Task: estimate the PBEsol result for InAuRa2O4 in P4/mmm (under biaxial strain of +1.5% in the (110) plane).
Answer: computed smallest direct gap 1.196 eV

Task: estimate the HSE06+D3(BJ) result for TiZrS4 in P-3m1.
Answer: computed smallest direct gap 1.220 eV

Task: estimate the PBEsol result for RbLi2As in R3m (remark: doubtful: the gap is so narrow that the bands may be crossed or inverted).
Answer: computed smallest direct gap 0.178 eV

Task: estimate the rVV10 result for InScSb2S6 in R3m (under biaxial strain of +1.5% in the (0001) plane).
Answer: computed smallest direct gap 0.669 eV